Simulation summary

At the r2SCAN+rVV10 level, ThCCl (space group C2/m) shows a shear modulus of elasticity of 22 GPa and an elastic modulus of 56 GPa.
According to r²SCAN, Dy5Si2B8 (space group P4/mbm) has a density ρ of 7.51 g/cm3 and a total DOS at the Fermi energy of 0.28 per eV per atom.
At the HSE level, MgScAlO4 (space group C2/m) shows a calculated electronic band gap of 6.09 eV.
At the r²SCAN level, the L-Mg2NF(101) surface shows a surface energy σ of 1.07 J/m^2.
According to r²SCAN, SrNb2O4 (space group Pbcm) has a shear modulus of elasticity of 80 GPa and an elastic modulus of 207 GPa.
At the r2SCAN+U level, AgGaV2O7 (space group P-1) shows a surface V_O formation energy of 3.22 eV.
According to r²SCAN, Li2NiGa (space group F-43m) has a bulk modulus K of 73 GPa.
At the B3LYP level, In8SnSi7O28 (space group Cm) shows a calculated electronic band gap of 4.47 eV.
At the r2SCAN with spin-orbit coupling level, BeGeAs2 (space group I-42d) (temperature: 300, doping: 20) shows an n-type conductivity mass at 300 K and a doping level of 10²⁰ cm⁻³ of 0.43 m_e, a (S²σ)_max for electron doping (CRTA, τ = 10 fs, T = 300 K) of 4.8 μW/(cm K²), a best-axis power factor S²σ at optimal electron doping at 300 K for a relaxation time of 10 fs of 5.7 μW/(cm K²), a hole m*_cond at p = 10²⁰ cm⁻³ and 300 K of 0.39 m_e, a p-type PF_max (300 K, τ = 10 fs) of 6.6 μW/(cm K²) and a p-type PF_max (best axis, 300 K, τ = 10 fs) of 6.7 μW/(cm K²).
According to r²SCAN, Y3Te4 (space group I4/mmm) has a density ρ of 5.61 g/cm3, a formation energy with respect to competing phases of 46 meV/atom, a cohesive energy per atom of 4.70 eV per atom and a total DOS at the Fermi energy of 0.30 per eV per atom.
At the HSE level, LaZn3As3 (space group Pnma) shows a calculated electronic band gap of 0.44 eV.
At the r²SCAN level, SeOF2 (space group P21) shows an electronic contribution to the dielectric constant from r2SCAN of 3.03.